DFT results

Compound	System	Method	Remark	Length of the new Si-N bond in the product [Å]
amorphous Si3N4 with 4.3 NH2 and 4.3 NH per nm²	reaction N-H* + SiMe3(NHSiMe3) → N-SiMe3* + SiMe3(NH2) (SiMe3(NHSiMe3) = hexamethyldisilazane), 1.16 nm² cell	r2SCAN+rVV10	its edge-sharing tetrahedra may be unusually reactive; one patch of a glass that a learned potential made; the slab has a lower form	1.73